First-principles data

With r2SCAN on r2SCAN+rVV10 geometries, we obtain for one HCl molecule in non-crystalline GeSe2 (in the limiting constriction of one cell, whose centre lies 1.99 Å from the nearest atom of the undistorted network, shortest contact 2.02 Å for H···Se) (remark: not checked against measurements; a learned potential made the glass; a lower path may be missing) an activation energy for permeation, from the gas phase to the top of the easiest path through the glass of 0.77 eV and an E_TS − E_min for diffusion (TS: highest point of the easiest path through the glass, min: lowest-energy site) of 0.87 eV.